With r2SCAN meta-GGA, we obtain for a Ga atom (bonded to 4 O; 3.23 Å from the defect) at interstitial H (charge -1; as a hydroxyl; nearest metals Zn at 2.4 Å, In at 2.6 Å, In at 3.0 Å, Ga at 3.2 Å and Ga at 3.2 Å) in low-density amorphous structure of InGaZnO$_4$ at 5.24 grams per cubic centimetre (remark: such values missed their lab check; a learned potential made the glass; metals trap two of the electrons, and in HSE06 such forms are almost never as stable as charge +1; includes a lasting rearrangement of the glass) a quadrupole coupling C_Q of ⁷¹Ga of -21.5 MHz and a field-gradient asymmetry η of 0.76.
With LAK on r2SCAN geometries, we obtain for a Ga atom (bonded to 5 O; 3.70 Å from the defect) at an O vacancy holding one H (charge +1; as H on metal; the missing O was bonded to 3 Ga; nearest metals Ga at 1.7 Å, Ga at 2.0 Å, Ga at 2.0 Å, Ga at 2.9 Å and Ga at 3.1 Å) in glassy Ga$_2$O$_3$ (remark: such values missed their lab check; a learned potential made the glass; the sign means little, as η is near 1) a quadrupole coupling C_Q of ⁷¹Ga of -16.5 MHz.
With LAK on r2SCAN geometries, we obtain for a Ga atom (bonded to 4 O; 3.33 Å from the defect) at an O vacancy (charge 0; the missing O was bonded to 2 In and 2 Ga; nearest metals Ga at 1.8 Å, In at 1.9 Å, Ga at 2.2 Å, In at 2.7 Å and Ga at 3.3 Å) in amorphous In-Ga-O with In:Ga = 3:1 (remark: such values missed their lab check; a learned potential made the glass; it may ionize in a larger cell) a quadrupole coupling C_Q of ⁷¹Ga of -10.5 MHz.